At the AM05 level, the (11-20) surface of InGa2AlAs4 [R3m] (4.1 Å film) shows a theoretical direct band gap of 1.893 eV.